{"compound": "Mg2Si", "space_group": "Fm-3m", "system": "Zr substituting for Mg, 1 in 32", "method": "PBEsol", "remark": "doubtful", "substitution energy E_sub [eV]": 0.13}
{"compound": "FLaPRh", "space_group": "P4/nmm", "system": "neutral lanthanum on the rhodium site, 32-atom cell, from the pure elements", "method": "PET-MAD-S 1.6 (machine-learned potential)", "remark": "doubtful: the cell, or its vacuum, may be too small for this result", "E_f [eV]": 2.56}
{"compound": "chalcopyrite MgSiP2", "space_group": "I-42d", "system": "W substituting for Si, 1 in 10", "method": "HSE06", "substitution energy E_sub [eV]": 2.52}
{"compound": "MgV5Ru6", "space_group": "Immm", "method": "r2SCAN+rVV10", "N(E) within ~0.4 eV of EF [states/eV per atom]": 1.058}
{"compound": "La₂Pd₂In intermetallic", "space_group": "P4/mbm", "system": "(100) face, 3.9 Å film", "method": "PBEsol", "specific surface energy [J m⁻²]": 1.20}
{"compound": "CuMg₂O₆Te", "space_group": "P1", "system": "neutral vacant oxygen site (site 1 of 6), 30-atom cell", "method": "HSE06", "calculated E_LUMO − E_HOMO [eV]": 2.349, "M_tot per cell [μ_B]": 3, "maximum local spin moment [μ_B]": 0.779}
{"compound": "InO₃Sb", "system": "atomically thin sheet", "method": "WC", "ionization potential (IP) [eV]": 5.45}
{"compound": "palladium gold selenide (Pd₂AuSe₃)", "space_group": "P3̄m1", "system": "neutral native palladium interstitial, 36-atom cell", "method": "PBEsol", "N(E) within ~0.4 eV of EF [states/eV per atom]": 0.363}
{"compound": "sodium silver lead chloride (Na₂AgPbCl₆)", "space_group": "R3", "system": "sulfur substitutional on chlorine (site 2 of 2), 1 in 24", "method": "HSEsol", "N(E) within ~0.4 eV of EF [states/eV per atom]": 0.195}
{"compound": "NiAgAl₃ intermetallic", "space_group": "R3m", "system": "(112̄0) face, 8.5 Å film", "method": "rev-vdW-DF2", "electron work function [eV]": 4.32}
{"compound": "Cd₅S₅TeZn", "space_group": "Cm", "system": "neutral vacant sulfur site (site 3 of 5), 36-atom cell, from the pure elements", "method": "PET-OMat-S (machine-learned potential)", "E_f [eV]": 2.82}
{"compound": "CrO₅P", "space_group": "P4/n", "system": "atomically thin sheet, 1 layer", "method": "PBEsol+U+SOC", "maximum local spin moment [μ_B]": 1.173, "maximum magnitude of the site-projected orbital moment [μ_B]": 0.027}
{"compound": "hafnium titanium vanadium nitride (Hf₄TiV₂N₇)", "space_group": "R3m", "system": "zirconium substitutional on hafnium (site 4 of 4), 25% Zr", "method": "r2SCAN", "remark": "not the ground state; doubtful", "N(E) within ~0.4 eV of EF [states/eV per atom]": 0.488}
{"compound": "Cl₂Ni₃O₁₀Se₄", "space_group": "C2/m", "system": "iron substitutional on nickel (site 1 of 2), 16.7% Fe", "method": "HSE06", "remark": "not the ground state", "cell length a [angstrom]": 7.351, "b-axis length [angstrom]": 13.92, "c lattice constant [angstrom]": 5.850, "average nearest-neighbor distance at the 4-coordinate dopant site [angstrom]": 2.147, "relative variation of the volume per atom [%]": 1.172}
{"compound": "Ag2Cu", "space_group": "P4/nmm", "method": "r2SCAN", "formation energy per atom [eV/atom]": 0.05}
{"compound": "VPd₈ intermetallic", "space_group": "I4/mmm", "system": "gold substitutional on palladium (next to 10 Pd and 2 V), 1 in 24", "method": "PBEsol", "N(E) within ~0.4 eV of EF [states/eV per atom]": 1.019}
{"compound": "RbCrSe2", "space_group": "R3m", "system": "neutral Se vacancy (site 2 of 2), 28-atom cell", "method": "PBEsol+DMFT", "largest paramagnetic-state d-shell local moment at long times [μ_B]": 3.792, "maximum short-time (τ = 0) d-shell moment [μ_B]": 3.927}
{"compound": "BaFeIO₆", "space_group": "P312", "method": "r2SCAN+rVV10", "remark": "not the ground state", "magnetic moment [μB per atom]": 0.56}
{"compound": "strontium nickel germanide (Sr₂NiGe₂)", "space_group": "C2/m", "method": "HSE06", "calculated band gap [eV]": 0.00}
{"compound": "ZrNbFe₄ intermetallic", "space_group": "F4̄3m", "method": "BLYP", "magnetic moment [μB per atom]": 0.90}
{"compound": "Na5HCl4", "space_group": "I4/mmm", "system": "(100) surface, 7.8 Å film", "method": "HISS", "calculated direct band gap [eV]": 5.278}
{"compound": "SSeSi", "space_group": "Cmmm", "system": "arsenic substitutional on selenium, 1 in 16", "method": "HSE12s", "calculated E_LUMO − E_HOMO [eV]": 1.839, "M_tot per cell [μ_B]": 1, "maximum local spin moment [μ_B]": 0.397}
{"compound": "HfGeSi2O8", "space_group": "Cmm2", "method": "HISS", "electron effective mass m* [m_0]": 0.52}
{"compound": "tantalum niobium tungsten carbide (Ta₂NbWC₃)", "space_group": "R3m", "system": "chromium substitutional on niobium, 1 in 4", "method": "HISS", "N(E) within ~0.4 eV of EF [states/eV per atom]": 0.273, "electron spin polarization in an energy window around EF [%]": 1.98, "M_tot per cell [μ_B]": 2.414, "maximum local spin moment [μ_B]": 2.582}
{"compound": "AgPbSeF", "space_group": "P4/nmm", "system": "neutral H interstitial, 32-atom cell, from the pure elements", "method": "r2SCAN", "E_f [eV]": 1.94}
{"compound": "magnesium zinc vanadium oxide (Mg₂ZnV₂O₈)", "space_group": "C2/m", "method": "r2SCAN+D3(BJ)-ATM", "formation energy per atom [eV/atom]": -2.61}
{"compound": "manganese titanium fluoride (MnTiF₆)", "space_group": "Fm3̄m", "system": "neutral vacant manganese site, 32-atom cell", "method": "HSE06", "calculated widest gap in the density of states around EF [eV]": 2.285, "calculated E_LUMO − E_HOMO [eV]": 0.000, "M_tot per cell [μ_B]": 13, "maximum local spin moment [μ_B]": 4.105}
{"compound": "indium gallium zinc oxide (InGaZnO₄)", "space_group": "R3m", "system": "gold substitutional on zinc, 1 in 4", "method": "PBEsol", "substitution energy E_sub [eV]": 4.81}
{"compound": "lutetium aluminum hydride (LuAlH₆)", "space_group": "Fm3̄m", "method": "PBEsol+D3(BJ)", "electron effective mass m* [m_0]": 0.69}
{"compound": "Mg₂Se₃Te₃Zn₄", "space_group": "Cm", "system": "bismuth substitutional on tellurium (next to 4 Zn), 1 in 9", "method": "r2SCAN+SOC", "remark": "doubtful", "substitution energy E_sub [eV]": 2.04}
{"compound": "hafnium tungsten iridium oxide (Hf₂WIrO₈)", "space_group": "Cmm2", "system": "neutral vacant hafnium site (site 1 of 2), 24-atom cell", "method": "PBEsol", "N(E) within ~0.4 eV of EF [states/eV per atom]": 0.379}
{"compound": "francium rhodium fluoride (FrRhF₆)", "space_group": "R3̄", "method": "HSE06", "calculated band gap [eV]": 1.98}